Computed values

With GGA-PBEsol, we obtain for polar Pca2₁ Hf0.5Zr0.5O2 containing Al on 6.25% of cation sites together with compensating O-site vacancies on 1.56% of O sites (ε = -2% (biaxial), (001) film, Hf15Zr15Al2O63 SQS supercell, uniform P reversal, spacer and polar layers trading places) (remark: not checked against measurements) a transition-state energy for polarization switching, relative to the initial polar state of 38.8 meV per formula unit, an energy of the switched state referenced to the as-built state, dopants staying on the same sites of 30.3 meV per formula unit and a P_s along c (ΔP/2) of 48.1 μC/cm².
Calculations on calcium- and silicon-codoped wurtzite AlN, with 8.33% and 8.33% of cation sites occupied, respectively ((0001) film under -1% biaxial strain, one quasirandom Al40Ca4Si4N48 supercell, lowest of the unconstrained polarization-reversal paths found, 48 f.u. reversed) with r2SCAN+rVV10 (remark: not checked against measurements) yield a transition-state energy for polarization switching, relative to the initial polar state of 83.4 meV per formula unit.
Calculations on polar orthorhombic (Pca21) ZrO2 with Sc on 6.25% of the cation sites and compensating vacancies on 1.56% of the O sites ((001) film at +1% biaxial strain, one quasi-random Zr30Sc2O63 cell, uniform polarization reversal with the polar and spacer layers swapping roles) with GGA-PBEsol (remark: not checked against measurements) yield a transition-state energy for polarization switching, relative to the initial polar state of 32.3 meV per formula unit, an energy of the switched state referenced to the as-built state, dopants staying on the same sites of 10.4 meV per formula unit and a P_s along c (ΔP/2) of 46.7 μC/cm².
With DFT-LDA, we obtain for polar Pca2₁ HfO2 with cation-site Sc and anion-site F fractions of 6.25% and 3.12% respectively (stress-free, one Hf30Sc2O62F2 SQS, homogeneous ferroelectric reversal, oxygen shifting across the cation planes via the Pbcm phase) (remark: not checked against measurements) a transition-state energy for polarization switching, relative to the initial polar state of 157.3 meV per formula unit, an energy of the switched state referenced to the as-built state, dopants staying on the same sites of 0.0 meV per formula unit and a P_s along c (ΔP/2) of 65.8 μC/cm².
With r2SCAN+rVV10, we obtain for wurtzite AlN with Lu on 16.7% of the cation sites ((0001) film at -3% biaxial strain, one quasi-random Al40Lu8N48 cell, lowest unconstrained path found for polarization reversal in 48 formula units) (remark: not checked against measurements) a transition-state energy for polarization switching, relative to the initial polar state of 83.6 meV per formula unit.
Calculations on La,Sc-codoped polar orthorhombic (Pca2_1) Hf0.5Zr0.5O2 with La on 3.12% and Sc on 3.12% of the cation sites and compensating vacancies on 1.56% of the O sites (cell relaxed to zero stress, single Hf15Zr15LaScO63 SQS, lowest-energy polarization inversion path found with no imposed uniformity, 32 f.u.) with GGA-PBEsol (remark: not checked against measurements) yield a transition-state energy for polarization switching, relative to the initial polar state of 35.2 meV per formula unit.
Calculations on La-substituted wurtzite GaN (4.17% cation-site substitution) (cell relaxed to zero stress, single Ga46La2N48 SQS, lowest-energy polarization inversion path found with no imposed uniformity, 48 f.u.) with r²SCAN (remark: not checked against measurements) yield a transition-state energy for polarization switching, relative to the initial polar state of 100.9 meV per formula unit.
Calculations on o-Hf0.5Zr0.5O2 (Pca2₁, polar) with 1.56% of O sites vacant and uncompensated (stress-free cell, one SQS of composition Hf16Zr16O63, uniform +P to -P reversal, polar ↔ spacer layers) with HSE06 on r2SCAN+rVV10 geometries (remark: not checked against measurements) yield a transition-state energy for polarization switching, relative to the initial polar state of 58.2 meV per formula unit.